Calculated properties

At the HSE level, Ba₂Cr₅S₁₀ (P1̄) shows a calculated band gap of 0.0 eV.

At the HSE level, BiMgTaO₅ (P2₁/c) shows a calculated band gap of 4.8 eV.

According to HSE, HfVRhAl (F4̄3m) has a calculated band gap of 1.2 eV.

At the r²SCAN level, Hf₃Ru₃SiP₂ (P6̄2m) shows a calculated band gap of 0.0 eV.

At the r²SCAN level, Zr₂Rh₃Si (R3̄m) shows a calculated band gap of 0.0 eV.

At the HSE level, BiInCl₆ (C2) shows a calculated band gap of 4.6 eV.

According to HSE, BiTaS₄ (C2/m) has a calculated band gap of 0.0 eV.

At the r²SCAN level, Ba₃RhC₄ (C2/m) shows a calculated band gap of 0.0 eV.

According to r2SCAN+U, BaVWO₆ (C2) has a calculated band gap of 1.3 eV.

According to HSE, InGa3Sn (P-1) has a calculated band gap of 0.0 eV.

At the r²SCAN level, RhGaSn3 (C2/m) shows a calculated band gap of 0.0 eV.

According to HSE, SrGeS₂ (C2/m) has a calculated band gap of 0.9 eV.